{"formula": "Hf1 O8 Si1 Sn2", "sg": "Pmm2", "xc": "DFT-r2SCAN", "calculated band gap [eV]": 2.62}
{"formula": "In1 K2", "sg": "P6/mmm", "xc": "DFT-PBEsol", "formation energy from the elements [eV per atom]": 0.07}
{"formula": "Cd1 Cu2 Ga2 S6 Zn1", "sg": "P1", "case": "(001) plane strained biaxially by +2.4%, remaining dimensions unchanged", "xc": "DFT-PBEsol", "remark": "doubtful: the gap is so narrow that the bands may be inverted", "directionally averaged hole effective mass (harmonic mean) [m_e]": 0.255}
{"formula": "SnSb2O6", "sg": "C2/c", "xc": "DFT-r2SCAN", "remark": "doubtful: two programs disagree under PBEsol", "reflectance at 589 nm [%]": 21.32, "real part of the complex refractive index at 589 nm": 2.560, "extinction coefficient k at 589 nm": 0.584}
{"formula": "V3MnGa2C2", "sg": "P3m1", "xc": "SCAN", "calculated band gap [eV]": 0.00}
{"formula": "Hf1 Pt1 Se6 Zr1", "sg": "Cm", "xc": "rVV10", "formation energy from the elements [eV per atom]": -0.94}
{"formula": "S1 Sb1 Sc2", "sg": "R-3m", "case": "at the lattice parameters of Sc2BiS", "xc": "DFT-r2SCAN", "electronic DOS in a window of about ±0.2 eV centered on the Fermi energy [states/eV per atom]": 0.472, "Fermi velocity averaged over the Fermi surface [10⁵ m/s]": 4.642, "Voigt–Reuss–Hill shear modulus [GPa]": 49.30, "E_VRH [GPa]": 120.8, "elastic stiffness constant C11 [GPa]": 128.8, "elastic stiffness constant C12 [GPa]": 34.31}
{"formula": "Al4 As1 Ga1 N4", "sg": "I-4m2", "case": "+3% uniaxial deformation along [001]", "xc": "MVS", "electronic DOS in a window of about ±0.2 eV centered on the Fermi energy [states/eV per atom]": 0.098}
{"formula": "Sn4Zn4Te3Se5", "sg": "Cmm2", "case": "Cmm2 order with 25% unlike pairs", "xc": "MACE-MPA-0 (machine-learned potential)", "remark": "doubtful: it includes the strain energy of another functional's geometry", "formation energy from the elements [eV per atom]": -0.39}
{"formula": "Ag3 Al4 Cu6 Rh3", "sg": "Cm", "xc": "DFT-PBEsol", "lowest zone-centre optic mode frequency (negative when imaginary) [cm⁻¹]": 53.44}
{"formula": "As2 Mo1 P2 W1", "sg": "Cm", "case": "(010) in-plane biaxial strain of +1.5%", "xc": "DFT-r2SCAN", "lattice parameter a [Å]": 11.67, "b-axis lattice constant [Å]": 3.185, "cell length c [Å]": 5.223, "calculated density [g/cc]": 8.406, "average nearest-neighbor distance [Å]": 2.372, "shortest bond length from As to its first coordination sphere [Å]": 2.312}
{"formula": "Ca2CrP3", "sg": "P-1", "case": "-1% biaxial strain in the (001) plane", "xc": "DFT-HSE06", "E_strained − E_unstrained [meV per atom]": 1.170, "mean biaxial stress (tension positive) [GPa]": -0.912}